Simulation summary

Compound	Functional	Shear modulus G [GPa]	Young's modulus [GPa]
CsCl-type MnV	DFT-r2SCAN	83	189